First-principles data

DFT-r2SCAN run on rhombohedral Zr2CBi in No. 166 finished: DOS at the Fermi level (SOC included) = 0.48 per eV per atom
DFT-r2SCAN run on tetragonal AgCu2TaS4 in No. 111 finished: modulus of elasticity in shear = 19.6 GPa, E = 49.6 GPa, Poisson's ratio σ = 0.26, ρ = 4.93 g/cm³, incompressibility K = 34.7 GPa, elastic anisotropy (universal index) = 1.4
DFT-r2SCAN run on monoclinic MgGa2Al2 in No. 15 finished: unscreened Drude plasma energy = 7.96 eV, lowest unscreened intraband plasma energy over electric-field directions = 7.23 eV, first (lowest) plasmon energy = 14.13 eV, plasmonic quality factor −ε1/ε2 at 633 nm = 1.9, absorptance averaged over the solar spectrum in the opaque limit = 12 %, light transmittance τv of a 10 nm layer = 9 %
r²SCAN + SOC run on rhombohedral HfNb(PO4)3 in No. 161 finished: Eg (r2SCAN+SOC) = 3.57 eV
DFT-r2SCAN run on orthorhombic La3CoSn7 in No. 38 finished: occupation n_5d per La atom = 2.3, DOS-weighted average of E − EF over occupied La 5d states = -2.25 eV, occupation n_4f per La atom = 0.2, DOS-weighted average of E − EF over occupied La 4f states = -1.38 eV, occupation n_3d per Co atom = 8.1, DOS-weighted average of E − EF over occupied Co 3d states = -1.41 eV
DFT-r2SCAN run on tetragonal RuRh8 in No. 139 finished: volume-normalized absorption cross section of a small nanosphere in water (400–700 nm) = 6.0 μm²/μm³, volume-normalized absorption cross section of a small nanosphere in water (700–1350 nm) = 1.4 μm²/μm³
DFT-r2SCAN run on orthorhombic Hf3Nb2In3 in No. 71 finished: plasma energy = 2.65 eV, vF,rms = 2.85 ×10⁵ m/s, figure of merit ρ0λ = 21.5 ×10⁻¹⁶ Ω m², lowest free-carrier plasma energy = 2.47 eV, highest plasma frequency ωp in any direction = 2.86 eV, resistivity scaling figure of merit ρλ for the best axis = 18.5 ×10⁻¹⁶ Ω m²
DFT-r2SCAN run on tetragonal In2MoO6 in No. 136 finished: modulus of the molybdenum nuclear quadrupole coupling e²Qq/h = 2.23 MHz, highest nuclear quadrupole resonance frequency of molybdenum = 0.668 MHz
DFT-r2SCAN run on tetragonal Ag5ZnSb in No. 123 finished: DOS at the Fermi level (SOC included) = 0.36 per eV per atom
DFT-r2SCAN run on hexagonal Zr5GaSb3 in No. 193 finished: distance between the nearest zirconium and gallium atoms = 2.73 Å, nearest-neighbour Zr–Zr distance = 2.92 Å, distance between the nearest zirconium and antimony atoms = 2.98 Å
DFT-r2SCAN run on ZrCoIrSn in F-43m finished: ε2^inter(0.5 eV) = 0.00, ε2^inter(0.75 eV) = 0.00, ε2^inter(1 eV) = 0.00, ε2^inter(1.25 eV) = 2.5, ε2^inter(1.5 eV) = 9.5, ε2^inter(2 eV) = 14
DFT-r2SCAN run on BiHfGe2O8 in I-4m2 finished: distance between the nearest germanium and oxygen atoms = 1.75 Å, distance between the nearest hafnium and oxygen atoms = 2.14 Å, distance between the nearest bismuth and oxygen atoms = 2.23 Å
DFT-r2SCAN run on YSc5Rh6 in Cmmm finished: ε2^inter(3 eV) = 6.3, ε2^inter(5 eV) = 12
r²SCAN+U run on TbCrO4 in I41/a finished: second-order elastic constant C11 = 261 GPa, second-order elastic constant C12 = 141 GPa, second-order elastic constant C13 = 106 GPa, second-order elastic constant C33 = 226 GPa, second-order elastic constant C44 = 62.0 GPa, second-order elastic constant C66 = 74.8 GPa
r²SCAN+rVV10 run on trigonal RbKPaBr6 in No. 163 finished: average volume per atom = 40.6 Å³ per atom
r²SCAN+U run on Ti2SnTaO8 in Cmmm finished: largest sphere-integrated spin magnetic moment = 0.35 μB